{"compound": "Zr3In", "space_group": "P63/mmc", "method": "MACE-MPA-0 (machine-learned potential)", "energy of formation [eV/atom]": -0.24}
{"compound": "BaSrAgBi", "space_group": "F-43m", "method": "DFT-PBEsol", "energy of formation [eV/atom]": -0.64}